| Formula | Symmetry | Case | Method | Remark | Result | observed |
|---|---|---|---|---|---|---|
| 2H-SiC | P63mc | -3% uniaxial strain along [0001] | DD-RSH-CAM | - | calculated smallest valence-to-conduction band gap at the same k-point 5.072 eV | unstrained SiC (cubic, F-43m): smallest direct gap 6.0 eV (300 K) |
| B11 TiCu | - | under biaxial strain of -2.4% in the (100) plane | DFT-r2SCAN | without LO-TO splitting | top zone-centre optical mode 322 1/cm | - |
| orthorhombic indium gallium aluminum antimonide (InGa2AlSb4) | Amm2, No. 38 | - | DFT-HSE06 | - | ΔE_f -0.24 eV/atom | - |
| trigonal W2Ti2S7Se | P3m1, No. 156 | - | rVV10 | - | ΔE_f -1.03 eV/atom | - |